DFT results

indium plutonium tin bromide InPuSn₂Br₈ (space group P-1, #2); r²SCAN+U; cell volume per atom 37.4 Å³/atom
hafnium chromium silicide Hf₂Cr₃Si (space group P6₃/mmc, #194); DFT (r2SCAN); cell volume per atom 15.0 Å³/atom
Cu₃Au₄Zn₂ intermetallic (space group C2/m, #12); DFT (r2SCAN); cell volume per atom 14.7 Å³/atom
C₈H₂₁Cl₂NOPdS₂ (space group P-1, #2); r²SCAN+rVV10; cell volume per atom 9.8 Å³/atom